1. CoI3 in C2/m, No. 12, -1.6% uniaxial strain along [010]: r2SCAN+rVV10 longest I–X distance (X = first-shell neighbor) 2.593 Å, ⟨ε⊥⟩ 0.288 %
2. K2SI3Br3 in Fmm2, +0.8% biaxial strain in the (001) plane: HSE longest I–X distance (X = first-shell neighbor) 2.701 Å